{"formula": "4H-SiC", "case": "point defect Be(C), site 2a at 0 0 0.19", "xc": "DD-RSH-CAM", "remark": "further charges may be stable", "transition level above valence band (+4/+3) [eV]": 0.90, "transition level below conduction band (+4/+3) [eV]": 2.46, "transition level above valence band (+3/+2) [eV]": 1.05, "transition level below conduction band (+3/+2) [eV]": 2.30, "transition level above valence band (+2/0) [eV]": 1.22, "transition level below conduction band (+2/0) [eV]": 2.14}
{"formula": "Mg2GeO4", "sg": "Fd-3m", "case": "Ge on Mg's site", "xc": "HSE06", "remark": "further charges may be stable", "transition level above valence band (+2/0) [eV]": 3.97, "transition level below conduction band (+2/0) [eV]": 1.25}
{"formula": "Ag3AsS4", "sg": "Pmn21", "case": "P on S's site, site 4b at 0.23 0.66 0.58", "xc": "HSE06", "transition level above valence band (+1/0) [eV]": 0.22, "transition level below conduction band (+1/0) [eV]": 1.35, "transition level above valence band (0/-1) [eV]": 0.91, "transition level below conduction band (0/-1) [eV]": 0.65}
{"formula": "cubic Sc2O3", "sg": "Ia-3", "case": "Sc vacancy", "xc": "r2SCAN", "remark": "the host may rearrange around v_Sc(+2); the host may rearrange around v_Sc(+1); a lower state of v_Sc(+2) may be missing", "transition level above valence band (+2/+1) [eV]": 0.02}